{"formula": "NaAu3SnTe4", "sg": "P-43m", "xc": "r2SCAN", "ΔE_f [eV/atom]": 0.0}
{"formula": "V2Ag3Zn", "sg": "P4/mmm", "xc": "HSE06", "remark": "not the ground state; doubtful: it includes the strain energy of another functional's geometry", "ΔE_f [eV/atom]": 0.4}
{"formula": "BaSrAgBi", "sg": "F-43m", "xc": "PET-OMAD-S (machine-learned potential)", "ΔE_f [eV/atom]": -0.6}
{"formula": "Cd2MgZn3S2Se4", "sg": "P1", "xc": "WC", "ΔE_f [eV/atom]": -0.8}